Computed values

* Ca5Mg intermetallic in P4/mmm, O_{i}[0] center, supercell size: 24 atoms: r2SCAN+D3(BJ)-ATM density of states within about 0.4 eV of the Fermi energy 0.961 states/eV per atom
* NbWCo4 in P-3m1: MS1 density of states within about 0.4 eV of the Fermi energy 1.316 states/eV per atom
* YTiGe (yttrium titanium germanide) in I4/mmm, Ti_{Y}[0] center, supercell size: 30 atoms: r2SCAN+D3(BJ)-ATM density of states within about 0.4 eV of the Fermi energy 0.521 states/eV per atom, DOS spin polarization near E_F 19.28 %, net spin magnetic moment per cell 18.81 μ_B, highest spin moment of any atom 1.227 μ_B
* AuTi4SiN2 in P-6m2, As_{Si} center, on 1 of 4 sublattice sites: DFT-PBEsol density of states within about 0.4 eV of the Fermi energy 0.553 states/eV per atom
* Ta5W3 intermetallic in P4/mmm, W_{Ta}[0] center (site 2 of 3), supercell size: 32 atoms: DFT-HSE06 density of states within about 0.4 eV of the Fermi energy 0.730 states/eV per atom
* Hf3Ta2NbC6 (hafnium tantalum niobium carbide) in Pmm2, N_{C} center (site 2 of 6), 8.33% N doping: DFT-r2SCAN density of states within about 0.4 eV of the Fermi energy 0.215 states/eV per atom
* Ga13C2 (gallium carbide) in R-3m: DFT-PBEsol density of states within about 0.4 eV of the Fermi energy 0.289 states/eV per atom, polycrystalline shear modulus in the Voigt-Reuss-Hill approximation 31.39 GPa, polycrystalline Young's modulus (Hill) 82.35 GPa, C11 112.4 GPa, C12 51.47 GPa, C13 48.86 GPa
* Ti3Pd5 intermetallic in P4/mmm, Sr_{Ti} center (next to 10 Pd and 4 Ti), on 1 of 12 sublattice sites: MS-B86bl density of states within about 0.4 eV of the Fermi energy 0.716 states/eV per atom
* SrPdAuGa2 intermetallic in Cmme, V_{Pd}[0] center, supercell size: 30 atoms: DFT-r2SCAN density of states within about 0.4 eV of the Fermi energy 0.440 states/eV per atom
* GdCuGe (gadolinium copper germanide) in P6_3/mmc, Sn_{Ge} center, on 1 of 8 sublattice sites: DFT-PBEsol density of states within about 0.4 eV of the Fermi energy 0.474 states/eV per atom, DOS spin polarization near E_F -2.86 %, net spin magnetic moment per cell 56.35 μ_B, highest spin moment of any atom 7.001 μ_B
* Ti2In5 in P4/mbm, Tl substituting for In (site 1 of 2), 1 in 20: DFT-PBEsol density of states within about 0.4 eV of the Fermi energy 0.675 states/eV per atom
* PtTe (platinum telluride) in R-3m: rev-vdW-DF2 density of states within about 0.4 eV of the Fermi energy 0.484 states/eV per atom
* Ag12InAl3 in P4/mmm, neutral Ag vacancy (site 4 of 5), 32-atom cell: DFT-HSE06 density of states within about 0.4 eV of the Fermi energy 0.282 states/eV per atom
* CaHfSb2 (calcium hafnium antimonide) in R-3m: DFT-HSE06 density of states within about 0.4 eV of the Fermi energy 0.159 states/eV per atom
* VS in P-6m2: DFT-HSE06 density of states within about 0.4 eV of the Fermi energy 0.513 states/eV per atom
* WSeTe, Ga_{W} center in a sheet, 12.5% Ga doping: DFT-r2SCAN density of states within about 0.4 eV of the Fermi energy 0.261 states/eV per atom
* BaPtIn3 intermetallic in P4/nmm: rMS-RPBEl density of states within about 0.4 eV of the Fermi energy 0.488 states/eV per atom
* Cu2GeS3 in Imm2, Bi_{S} center (next to 2 Cu and 2 Ge), on 1 of 15 sublattice sites: DFT-HSE06 density of states within about 0.4 eV of the Fermi energy 0.101 states/eV per atom
* La2Cu3MnGe4 (lanthanum copper manganese germanide) in C222, Sb_{Ge} center (site 1 of 3), on 1 of 12 sublattice sites: DFT-HSE06 density of states within about 0.4 eV of the Fermi energy 0.210 states/eV per atom, DOS spin polarization near E_F 23.94 %, net spin magnetic moment per cell 12.61 μ_B, highest spin moment of any atom 4.217 μ_B
* HfPd3Ga2 in P-3m1: HSEsol density of states within about 0.4 eV of the Fermi energy 0.345 states/eV per atom
* Y4AsPSe2 in P2/m, Te_{P} center, on 1 of 4 sublattice sites: DFT-r2SCAN density of states within about 0.4 eV of the Fermi energy 0.329 states/eV per atom
* Pd3Sr2AsP2 in Immm, Sr_{Pd}[0] center (site 1 of 4), supercell size: 32 atoms: rev-vdW-DF2 density of states within about 0.4 eV of the Fermi energy 0.350 states/eV per atom
* SrPd2Zn intermetallic in C2/m: BEEF-vdW density of states within about 0.4 eV of the Fermi energy 0.338 states/eV per atom
* Ru5Rh7 intermetallic in P2/m, Au_{Rh} center (next to 5 Rh and 7 Ru), on 1 of 14 sublattice sites: DFT-HSE06 density of states within about 0.4 eV of the Fermi energy 0.739 states/eV per atom